GGA-PBEsol predicts that Cs3BrI2 (P4/mmm) has a hole eff. mass (directional harmonic avg.) of 1.029 m_0, an isotropic shear modulus μ (Hill approximation) of 8.10 GPa, a VRH Young's modulus of 20.29 GPa, a C11 of 26.91 GPa and a C12 of 6.81 GPa.
GLLB-SC gives HfGe2SiO8 (Cmmm) a hole eff. mass (directional harmonic avg.) of 2.069 m_0.
GGA-PBEsol predicts that Ba2GaTaO6 (P4/mmm, no. 123) (remark: doubtful) has a hole eff. mass (directional harmonic avg.) of 1.440 m_0.
GGA-PBE gives InAlN2 (Pmn21) (+3% biaxial strain in the (001) plane, other dimensions held) a hole eff. mass (directional harmonic avg.) of 0.363 m_0, a total energy per atom referenced to zero strain of 26.06 meV per atom and an average in-plane stress (tensile positive) of 10.12 GPa.